diamond cubic Si (Fd-3m), interstitial N, charge 0, spin 1/2, about Cs symmetry, nucleus: Si with 4 Si at 2.36 to 2.45 Å, 5.66 Å from the atom with the most spin by DD-PBE0 on HSE06 geometries (remark: the isotropic part lacks core polarization) → ²⁹Si a_iso -86.4 MHz, ²⁹Si anisotropic HFCC A_aniso (A∥ = A_iso + 2A_aniso) -6.29 MHz
4H-SiC (#186), C vacancy defect (v_C), 4H polytype, charge -1, spin 1/2, on the quasi-cubic site of C, about Cs symmetry, nucleus: Si with 3 C at 1.95 to 2.07 Å and 1 Si at 2.55 Å, 2.77 Å from the atom with the most spin by DD-PBE0 on HSE06 geometries (remark: rough, as it's sensitive to the k-mesh; the isotropic part lacks core polarization) → ²⁹Si a_iso 13.0 MHz, ²⁹Si anisotropic HFCC A_aniso (A∥ = A_iso + 2A_aniso) -3.50 MHz